DFT results

Formula	Case	Method	Remark	Estimated outward kinetic energy of the ejected GeH after a recoil of 7.901 eV [eV]	Estimated outward kinetic energy of the ejected GeH after a recoil of 8.182 eV [eV]
Ge(100)(2×1) with every dimer capped by SH on one atom and H on the other, the SH groups all on the same side of the row	recoil ejection of GeH from the surface, whole GeH group kicked along the outward surface normal, 3 Ge–Ge bonds to the surface, group's Ge atom 2.34 Å below the topmost atom, 1.28 nm² cell, 0 K	r2SCAN molecular dynamics	not checked against measurements	0.44	1.00